PBEsol+D3(BJ) run on ordered Mg0.2Zn0.8S (space group I-4, No. 82) (remark: doubtful: it includes the strain energy of another functional's geometry) finished: heat of formation = -0.99 eV per atom
LAK run on Na2TiMoO6 (space group P4/mmm, No. 123) (remark: doubtful: it includes the strain energy of another functional's geometry) finished: heat of formation = -2.53 eV per atom
PBE+D3(BJ) run on NbReMo2Se8 (space group Imm2, No. 44) finished: heat of formation = -0.68 eV per atom
PBE run on LuFeIn3 (space group P4/mmm, No. 123) finished: heat of formation = -0.11 eV per atom